[SevenNet-0+D3(BJ) (machine-learned potential)] ScSb2Se2S2Br (C2/m, No. 12), +1% axial strain in the [010] direction: strain energy per atom = 0.386 meV per atom, uniaxial normal stress (compression negative) = 0.522 GPa
[CHGNet 0.3.0 (machine-learned potential)] MgCdS2 (R3m, No. 160), biaxially strained by -0.75% in the (0001) plane: strain energy per atom = 0.492 meV per atom, mean in-plane normal stress in the tension-positive convention = -0.448 GPa
[Stillinger-Weber (force field)] zinc-blende CdS (F-43m, No. 216), biaxially strained by +2% in the (111) plane: strain energy per atom = 8.302 meV per atom, mean in-plane normal stress in the tension-positive convention = 2.602 GPa
[SevenNet-l3i5 (machine-learned potential)] TaW5 (Cmmm, No. 65), -1.2% axial strain in the [001] direction: strain energy per atom = 1.678 meV per atom, uniaxial normal stress (compression negative) = -2.746 GPa
[LDA] In4TeSe2S (Cm, No. 8), biaxially strained by -3% in the (100) plane: strain energy per atom = 13.73 meV per atom, mean in-plane normal stress in the tension-positive convention = -2.647 GPa
[GGA-PBEsol] Na3Ag2AuF6 (C2/m), +1.6% biaxial strain in the (001) plane: strain energy per atom = 1.082 meV per atom, mean in-plane normal stress in the tension-positive convention = 0.702 GPa
[PET-OMAD-S (machine-learned potential)] SnPbGe4S2Te4 (Cm, No. 8), +3% equibiaxial strain in (001), other strain components zero: strain energy per atom = 11.62 meV per atom, mean in-plane normal stress in the tension-positive convention = 2.215 GPa
[LDA] bct Si (I4/mmm), -0.75% uniaxial strain along [001]: strain energy per atom = 0.630 meV per atom, uniaxial normal stress (compression negative) = -1.288 GPa
[r²SCAN] PbCl2 (P2_1/m, No. 11), biaxially strained by +0.5% in the (100) plane: strain energy per atom = 0.151 meV per atom, mean in-plane normal stress in the tension-positive convention = 0.158 GPa
[PET-OMAD-S (machine-learned potential)] Ag2Al2SSe3 (C2), +3.6% uniaxial strain along [100], other dimensions held: strain energy per atom = 7.545 meV per atom, uniaxial normal stress (compression negative) = 2.890 GPa
[PET-MAD-S 1.6 (machine-learned potential)] Cu2InGaTe4 (I-42m), +1.5% biaxial strain in the (001) plane: strain energy per atom = 2.221 meV per atom, mean in-plane normal stress in the tension-positive convention = 0.807 GPa
[PET-OMat-S (machine-learned potential)] AgAuSn8 (C222), +2% biaxial strain in the (100) plane: strain energy per atom = 3.500 meV per atom, mean in-plane normal stress in the tension-positive convention = 0.928 GPa